Computed values

Task: estimate the r2SCAN+rVV10 result for Sr2Ag4SnSb3 (P-4m2).
Answer: resistivity times mean free path along worst axis 91.7 ×10⁻¹⁶ Ω m²

Task: estimate the r2SCAN result for PtCuZn6 (R-3m).
Answer: resistivity times mean free path along worst axis 10.1 ×10⁻¹⁶ Ω m²

Q: What does r2SCAN give for Li2YScAg2In2 (P-4m2)?
A: The resistivity times mean free path along worst axis is 71.1 ×10⁻¹⁶ Ω m².

Q: What does r2SCAN give for Pd3 Sb1 Zn1 (P21/m)?
A: The resistivity times mean free path along worst axis is 20.9 ×10⁻¹⁶ Ω m².

Task: estimate the r2SCAN result for VWCoIr (Pmmm).
Answer: resistivity times mean free path along worst axis 20.7 ×10⁻¹⁶ Ω m²

Q: What does r2SCAN give for Ir2 La3 Ni1 Zn3 (P-62m)?
A: The resistivity times mean free path along worst axis is 21.4 ×10⁻¹⁶ Ω m².

Task: estimate the r2SCAN result for Sr2Cu4AsP3 (P-4m2).
Answer: resistivity times mean free path along worst axis 57.3 ×10⁻¹⁶ Ω m²

Q: What does r2SCAN give for BaPd5Au7 (Imm2)?
A: The resistivity times mean free path along worst axis is 24.0 ×10⁻¹⁶ Ω m².

Q: What does r2SCAN give for Au2 Ba8 N1 Pd1 (Cmmm)?
A: The resistivity times mean free path along worst axis is 52.5 ×10⁻¹⁶ Ω m².

Q: What does r2SCAN give for Mo2 Pt3 Rh3 (P-6m2)?
A: The resistivity times mean free path along worst axis is 11.5 ×10⁻¹⁶ Ω m².

Q: What does r2SCAN give for Cu1 Ga2 La1 Pd1 (I-4m2)?
A: The resistivity times mean free path along worst axis is 11.0 ×10⁻¹⁶ Ω m².

Task: estimate the r2SCAN result for Pd1 Pt1 Sr4 (P4/mmm).
Answer: resistivity times mean free path along worst axis 93.6 ×10⁻¹⁶ Ω m²

Q: What does r2SCAN give for Au1 Zn8 Zr3 (R3m)?
A: The resistivity times mean free path along worst axis is 41.9 ×10⁻¹⁶ Ω m² and the spin polarisation of current is -45 %.

Q: What does r2SCAN give for Pd1 Pt1 Sn2 Sr1 (P4/nmm)?
A: The resistivity times mean free path along worst axis is 42.8 ×10⁻¹⁶ Ω m².

Task: estimate the r2SCAN result for Y2CmN3 (P-3m1).
Answer: resistivity times mean free path along worst axis 210 ×10⁻¹⁶ Ω m² and spin polarisation of current 100 %

Q: What does r2SCAN give for Al1 Cu2 Yb2 (Immm)?
A: The resistivity times mean free path along worst axis is 17.1 ×10⁻¹⁶ Ω m².